First-principles data

Within PW6B95-D3(BJ)//ωB97X-D3(BJ), the gas-phase silylation Cu(dmap)2 + Si2H6 → Cu(SiH3)(dmap) + SiH3OCH(CH2N(CH3)2)(CH3) (dmap: 1-dimethylamino-2-propoxide) (remark: not checked against measurements) is found to have a reaction enthalpy at 298 K of 19.0 kJ/mol.
the gas-phase protolysis Pt(CH3)(cod)I + HI → Pt(cod)I2 + CH4 (cod: 1,5-cyclooctadiene) was studied in PW6B95-D3(BJ)//ωB97X-D3(BJ) (remark: the same calculation in ωB97M-V missed its lab check on transition metals' reaction enthalpies), where its reaction enthalpy at 298 K equals -132.5 kJ/mol.
the gas-phase ligand-exchange reaction Al(CH₃)₂Cl + SiCl(CH₃)₃ → Al(CH₃)Cl₂ + Si(CH₃)₄ was studied in PW6B95-D3(BJ)//ωB97X-D3(BJ) (remark: not checked against measurements), where its reaction enthalpy at 298 K equals -42.1 kJ/mol.
Within ωB97M-V//ωB97X-D3(BJ), the formation of CoH₂(SiHCl₂)(PF₃)₃ from CoH(PF₃)₃ and SiH₂Cl₂ by gas-phase oxidative addition (remark: this method missed its lab check on transition metals' reaction enthalpies) is found to have a reaction enthalpy at 298 K of -132.7 kJ/mol, a Gibbs energy of reaction at 100 °C and 1 bar of -59.7 kJ/mol, a Gibbs energy of reaction at 200 °C and 1 bar of -39.6 kJ/mol, a Gibbs energy of reaction at 300 °C and 1 bar of -19.5 kJ/mol and a Gibbs energy of reaction at 400 °C and 1 bar of 0.5 kJ/mol.
the gas-phase ligand-exchange reaction ScCl₃ + BBr₃ → ScBrCl₂ + BBr₂Cl was studied in r2SCAN-D4//ωB97X-D3(BJ) (remark: not checked against measurements), where its reaction enthalpy at 298 K equals -12.1 kJ/mol.
the gas-phase protolysis Pt(CH3)3Cp + N2H4 → Pt(NH2NH)(CH3)3 + CpH was studied in PBE0-D3(BJ)//ωB97X-D3(BJ) (remark: the same calculation in ωB97M-V missed its lab check on transition metals' reaction enthalpies), where its reaction enthalpy at 298 K equals 133.7 kJ/mol.
Within r2SCAN-D4//ωB97X-D3(BJ), the gas-phase ligand exchange MoH(O)2Br + SiH4 → MoH2(O)2 + SiH3Br (remark: not checked against measurements) is found to have a reaction enthalpy at 298 K of 78.2 kJ/mol.
Within PW6B95-D3(BJ)//ωB97X-D3(BJ), the gas-phase abstraction Al(C2H5)3 + Br → Al(CH3CH)(C2H5)2 + HBr is found to have a reaction enthalpy at 298 K of 19.8 kJ/mol.
Within PBE0-D3(BJ)//ωB97X-D3(BJ), the gas-phase abstraction Co(tmeda)Cl2 + Cl → Co(CH3N(CH2)CH2CH2N(CH3)CH3)Cl2 + HCl (tmeda: tetramethylethylenediamine) (remark: the same calculation in ωB97M-V missed its lab check on transition metals' reaction enthalpies; spin-contaminated) is found to have a reaction enthalpy at 298 K of -75.1 kJ/mol.
the gas-phase reaction of Nb(N(CH₃)₂)5 with OH to form Nb(CH₃NCH₂)(N(CH₃)₂)4 and H₂O was studied in ωB97M-V//ωB97X-D3(BJ) (remark: this method missed its lab check on transition metals' reaction enthalpies), where its reaction enthalpy at 298 K equals -180.1 kJ/mol, its Gibbs energy of reaction at 100 °C and 1 bar equals -193.5 kJ/mol, its Gibbs energy of reaction at 200 °C and 1 bar equals -196.1 kJ/mol, its Gibbs energy of reaction at 300 °C and 1 bar equals -198.4 kJ/mol and its Gibbs energy of reaction at 400 °C and 1 bar equals -200.6 kJ/mol.
Within PBE0-D3(BJ)//ωB97X-D3(BJ), the gas-phase reaction CoCp(CO) + Si(OOH)(OSiH3)3 → CoH(OOSi(OSiH3)3)Cp(CO) (second reactant: a molecular model of a hydroperoxide; surface modeled: silica) (remark: not checked against measurements) is found to have a reaction enthalpy at 298 K of 2.6 kJ/mol.
Within CCSD(T)//ωB97X-D3(BJ), the gas-phase formation of GeF₄ and HCl from GeClF₃ and HF by protonolysis is found to have a reaction enthalpy at 298 K of 5.8 kJ/mol.
Within PBE0-D3(BJ)//ωB97X-D3(BJ), the gas-phase ligand exchange NbBr5 + SiH2Cl2 → NbHBr4 + SiHBrCl2 (remark: not checked against measurements) is found to have a reaction enthalpy at 298 K of 9.4 kJ/mol.
the gas-phase formation of Pt(HCOO)F₅ and HF from PtF₆ and HCOOH by protonolysis was studied in CCSD(T)//ωB97X-D3(BJ) (remark: the same calculation in ωB97M-V missed its lab check on transition metals' reaction enthalpies; strong spin-orbit coupling is left out), where its reaction enthalpy at 298 K equals -86.3 kJ/mol.
Within PW6B95-D3(BJ)//ωB97X-D3(BJ), the gas-phase protolysis SiH2I2 + PH3 → PH2SiHI2 + H2 is found to have a reaction enthalpy at 298 K of -16.8 kJ/mol.
the gas-phase oxidative addition Co(CH2CHCH2)(CO)2 + CH3CH2I → Co(CH2CHCH2)(C2H5)I(CO)2 was studied in PBE0-D3(BJ)//ωB97X-D3(BJ) (remark: the same calculation in ωB97M-V missed its lab check on transition metals' reaction enthalpies; the path may end in a higher isomer of the product), where its reaction enthalpy at 298 K equals -39.5 kJ/mol.